DFT results

AlN, Y-vacancy pair (Y$_{Al}$–V$_{Al}$), charge -2, spin 1/2, about Cs symmetry, nucleus: Al with 4 N at 1.86 to 1.92 Å, 1.86 Å from the atom with the most spin, mean of 2 alike by r²SCAN on HSE06 geometries (remark: the isotropic part lacks core polarization) -> a$_{iso}$(²⁷Al) -28.4 MHz, axial part b of the aluminum-27 hyperfine interaction (A∥ = A$_{iso}$ + 2b) 0.65 MHz